Formula & Symmetry & Functional & Calculated band gap [eV] \\
\hline
MgSnS$_{2}$ & P4/nmm & PBE0@PBE & 1.6 \\